Simulation summary

r2SCAN gives orthorhombic LaMnRu [Imma, No. 74] a permittivity at 633 nm (ε1) of 1.3 and a permittivity at 633 nm (ε2) of 25.
r2SCAN gives monoclinic BaPdZn<sub>11</sub> [C2/m, No. 12] a permittivity at 633 nm (ε1) of -14 and a permittivity at 633 nm (ε2) of 25.
r2SCAN gives Sr2AgZn [Amm2] a permittivity at 633 nm (ε1) of -8.4 and a permittivity at 633 nm (ε2) of 8.4.
r2SCAN gives tetragonal Sc<sub>4</sub>RhAl<sub>3</sub> [P4/mmm, No. 123] a permittivity at 633 nm (ε1) of -1.6 and a permittivity at 633 nm (ε2) of 28.
r2SCAN gives rhombohedral ScPd<sub>6</sub>In<sub>8</sub> [R-3, No. 148] a permittivity at 633 nm (ε1) of 3.5 and a permittivity at 633 nm (ε2) of 24.
r2SCAN gives Nb2Mn3Si [P63/mmc] a permittivity at 633 nm (ε1) of -2.3 and a permittivity at 633 nm (ε2) of 31.
r2SCAN predicts that rhombohedral Mg<sub>2</sub>Rh<sub>3</sub>In<sub>2</sub> [R-3m, No. 166] has a permittivity at 633 nm (ε1) of -8.6 and a permittivity at 633 nm (ε2) of 15.
r2SCAN gives tetragonal Ba<sub>2</sub>AgAu<sub>2</sub> [P4/mbm, No. 127] a permittivity at 633 nm (ε1) of -5.7 and a permittivity at 633 nm (ε2) of 13.
r2SCAN gives rhombohedral Mg<sub>3</sub>Rh<sub>4</sub>Zn [R-3m, No. 166] a permittivity at 633 nm (ε1) of -4.3 and a permittivity at 633 nm (ε2) of 9.7.
r2SCAN predicts that rhombohedral YRh<sub>4</sub>O<sub>8</sub> [R-3m, No. 166] has a permittivity at 633 nm (ε1) of 7.3 and a permittivity at 633 nm (ε2) of 0.36.
r2SCAN gives Hf6Rh7Al16 [Fm-3m] a permittivity at 633 nm (ε1) of 8.0 and a permittivity at 633 nm (ε2) of 15.
r2SCAN gives monoclinic CaMg<sub>2</sub>Ga<sub>4</sub> [C2/c, No. 15] a permittivity at 633 nm (ε1) of -2.1 and a permittivity at 633 nm (ε2) of 23.
r2SCAN gives Zr3C [Immm] a permittivity at 633 nm (ε1) of 1.7 and a permittivity at 633 nm (ε2) of 16.
r2SCAN predicts that orthorhombic Dy<sub>2</sub>Ir<sub>3</sub>Ge<sub>5</sub> [Ibam, No. 72] has a permittivity at 633 nm (ε1) of 5.3 and a permittivity at 633 nm (ε2) of 13.
r2SCAN predicts that tetragonal La<sub>2</sub>Au<sub>4</sub>SnGe<sub>3</sub> [P-4m2, No. 115] has a permittivity at 633 nm (ε1) of 0.33 and a permittivity at 633 nm (ε2) of 21.
r2SCAN gives tetragonal La<sub>2</sub>TaIr<sub>4</sub>Ge<sub>3</sub> [P-4m2, No. 115] a permittivity at 633 nm (ε1) of 8.6 and a permittivity at 633 nm (ε2) of 14.
r2SCAN predicts that tetragonal CaY<sub>2</sub>Pd<sub>2</sub> [P4/mbm, No. 127] has a permittivity at 633 nm (ε1) of -5.1 and a permittivity at 633 nm (ε2) of 12.
r2SCAN gives tetragonal VMo<sub>5</sub>B<sub>4</sub> [P4/m, No. 83] a permittivity at 633 nm (ε1) of -4.1 and a permittivity at 633 nm (ε2) of 22.
r2SCAN predicts that tetragonal LaIrGeN [P4/nmm, No. 129] has a permittivity at 633 nm (ε1) of 8.3 and a permittivity at 633 nm (ε2) of 6.1.
r2SCAN gives orthorhombic Mg<sub>2</sub>Zn<sub>3</sub> [Cmce, No. 64] a permittivity at 633 nm (ε1) of -28 and a permittivity at 633 nm (ε2) of 33.
r2SCAN predicts that DyPdAl [Pnma] has a permittivity at 633 nm (ε1) of -3.3 and a permittivity at 633 nm (ε2) of 18.
r2SCAN gives Sr2Cu2Sn [Immm] a permittivity at 633 nm (ε1) of -9.2 and a permittivity at 633 nm (ε2) of 20.
r2SCAN gives tetragonal Ba<sub>2</sub>Au<sub>4</sub>In<sub>2</sub>Al [I4/mmm, No. 139] a permittivity at 633 nm (ε1) of -8.7 and a permittivity at 633 nm (ε2) of 11.
r2SCAN gives TiCu4Au [F-43m] a permittivity at 633 nm (ε1) of 2.7 and a permittivity at 633 nm (ε2) of 24.
r2SCAN gives hexagonal Ca<sub>2</sub>Au<sub>3</sub>In<sub>6</sub> [P-62m, No. 189] a permittivity at 633 nm (ε1) of -3.7 and a permittivity at 633 nm (ε2) of 22.
r2SCAN gives DyFe2B2 [No. 139] a permittivity at 633 nm (ε1) of 4.3 and a permittivity at 633 nm (ε2) of 17.
r2SCAN predicts that ScMnPd2 [P4/mmm] has a permittivity at 633 nm (ε1) of -0.44 and a permittivity at 633 nm (ε2) of 14.
r2SCAN predicts that tetragonal Sr<sub>2</sub>Au<sub>3</sub>Al<sub>4</sub>Sn [P-4m2, No. 115] has a permittivity at 633 nm (ε1) of -7.4 and a permittivity at 633 nm (ε2) of 17.
r2SCAN gives cubic Ti<sub>3</sub>AlO [Pm-3m, No. 221] a permittivity at 633 nm (ε1) of 9.1 and a permittivity at 633 nm (ε2) of 22.
r2SCAN predicts that orthorhombic Y<sub>4</sub>GaCBi [Cmcm, No. 63] has a permittivity at 633 nm (ε1) of 3.6 and a permittivity at 633 nm (ε2) of 15.
r2SCAN predicts that RhPt4Cu4 [I4/mmm] has a permittivity at 633 nm (ε1) of -17 and a permittivity at 633 nm (ε2) of 18.
r2SCAN gives hexagonal YCo<sub>3</sub>Si<sub>2</sub> [P6/mmm, No. 191] a permittivity at 633 nm (ε1) of -2.9 and a permittivity at 633 nm (ε2) of 14.